Simulation summary

PET-MAD-S 1.6 (machine-learned potential) gives orthorhombic V4AlB5 (Amm2, orthorhombic) (remark: doubtful: the cell and its end members may not have kept one structure) an energy of mixing from V2B3 and V2Al3 in the Cmcm structure of 75.95 meV/atom.